* orthorhombic Zr2TiGeO8(100) (#65), d_slab = 9.9 Å: TASK IP 7.78 eV
* tetragonal Ag2SiAs2(110) (#122), d_slab = 14.4 Å: DFT (LDA) IP 5.12 eV
* SiAs, V_Si^{0} center (site 2 of 3) in a sheet, 36-atom supercell: r²SCAN+D4 IP 5.25 eV
* trigonal CdCo2F6(10-10) (#162), d_slab = 4.5 Å: DFT-PBEsol IP 4.97 eV
* rhombohedral CsBrF6(11-20) (#166), d_slab = 5.8 Å: r²SCAN-L IP 7.98 eV
* AuGaTe2 (Ibam), sheet, 1 layer: HSE06+D3(BJ) IP 5.86 eV
* orthorhombic InSb3S6 (#36), atomically thin sheet, 2L: HSE06+D3 IP 6.31 eV
* monoclinic Pb2CdO2I2 (#12), atomically thin sheet, 1 ML: DFT-HSE06 IP 6.19 eV
* orthorhombic KBa2BiO5(010) (#71), d_slab = 12.9 Å: HISS+SOC IP 6.19 eV
* LaScNiS3 (P21/m), (010) surface, 3.7 Å film: r²SCAN+rVV10 IP 4.17 eV
* rhombohedral Ta2W2O11 (#166), atomically thin sheet, 2L: rVV10 IP 8.98 eV
* monoclinic RbLiCdS2(010) (#12), d_slab = 8.4 Å: DFT-r2SCAN IP 4.75 eV